Calculated properties

the iron cobalt nickel boride Fe2CoNiB4 (Cm) was studied in PET-OMat-S (machine-learned potential), where its average volume per atom equals 7.9 Å³ per atom.

In5Sn3 (P4/mmm) was studied in r2SCAN, where its theoretical density equals 7.238 g/cm^3 and its mean NN distance equals 3.284 Å.

Within PBEsol, SbB4N5 (I-4) is found to have a theoretical energy gap of 0.23 eV.

cubic dimagnesium silicide (uniaxial [111] strain of +2.4%, laterally clamped) was studied in GW (G0W0@PBE), where its theoretical energy gap equals 0.54 eV. As measured, unstrained Mg2Si (antifluorite, Fm-3m) has a band gap of 0.78 eV.

Within LDA, a sheet of Ge2SeTe (-1.5% biaxial strain in its plane) (remark: doubtful) is found to have an ionization potential of 4.11 eV.

CrPt5P (P4/mmm) (spins up-up-down) was studied in PBEsol, where its mean density of states in a window of roughly ±0.4 eV centred on EF equals 0.789 states/eV per atom, its near-EF spin polarization equals 21.29 %, its maximum local spin moment equals 2.952 μ_B and its E − E(FM start) equals 82.93 meV per Cr atom.

Within PBEsol, TiMnFe2Ir2Al2 (I-4) is found to have an average volume per atom of 12.7 Å³ per atom.

Within PBEsol+SOC, FeCo5Al4 (P4/mmm) (at 5 GPa) is found to have a mean density of states in a window of roughly ±0.2 eV centred on EF of 0.474 states/eV per atom, a maximum local spin moment of 2.732 μ_B and a maximum absolute local orbital moment of 0.048 μ_B.